Simulation summary

Within r²SCAN+rVV10, YMg2O2(PO4) in P-1 is found to have a D_calc of 3.91 g/cm^3 and a cohesive energy of 5.95 eV atom⁻¹. CrVF8 in P21/c was studied in r²SCAN+U+rVV10, where its D_calc equals 3.27 g/cm^3 and its decomposition energy (negative if stable) equals 7 meV/atom.